Calculated properties

3C-SiC, molybdenum replacing carbon, defect charge +2, Mo in a relaxed off-site position, scattering by free carriers excluded, 1e20 defects per cm³ by PBEsol (partly with r2SCAN force constants) + T-matrix and Boltzmann transport (remark: the same calculation in r2SCAN missed its lab check on dopants that give free carriers; the defect's scattering is probably a little low; from a small supercell, whose images affect the defect strongly) => average inverse phonon lifetime due to defects at 2 THz 2.1 ns⁻¹, average inverse phonon lifetime due to defects at 3 THz 60 ns⁻¹, average inverse phonon lifetime due to defects at 4 THz 300 ns⁻¹, average inverse phonon lifetime due to defects at 6 THz 140 ns⁻¹, average inverse phonon lifetime due to defects at 8 THz 180 ns⁻¹, average inverse phonon lifetime due to defects at 12 THz 160 ns⁻¹